We ran r²SCAN on Zn2Ni3SbO8 (R-3m) and found that its crystal density is 6.20 g cm⁻³, its energy above the lowest-energy combination of other phases is -22 meV/atom, its atomisation energy per atom is 4.45 eV/atom and its total DOS at the Fermi energy is 0.20 per eV per atom.